Simulation summary

crystal & space group & theory & result \\
\hline
Cu1 F1 P1 Sr1 & P4/nmm, no. 129 & r2SCAN+rVV10 & density ρ 5.07 g cm⁻³; E$_{hull}$ (compound itself excluded from the hull) 1 meV atom⁻¹; atomization energy per atom 4.66 eV per atom; density of states at the Fermi energy 0.16 per eV per atom \\
Zn2PN3 & Cmc21 & DFT (r2SCAN) & density ρ 5.40 g cm⁻³; E$_{hull}$ (compound itself excluded from the hull) -202 meV atom⁻¹; atomization energy per atom 4.00 eV per atom \\
Ge1 Te5 Zn4 & P3m1, no. 156 & r2SCAN+rVV10 & density ρ 5.75 g cm⁻³; E$_{hull}$ (compound itself excluded from the hull) 28 meV atom⁻¹; atomization energy per atom 2.74 eV per atom \\
Al1 Ga2 Ni2 & P$\bar{3}$m1, no. 164 & DFT (r2SCAN) & density ρ 6.98 g cm⁻³; E$_{hull}$ (compound itself excluded from the hull) -7 meV atom⁻¹; atomization energy per atom 4.22 eV per atom; density of states at the Fermi energy 0.25 per eV per atom \\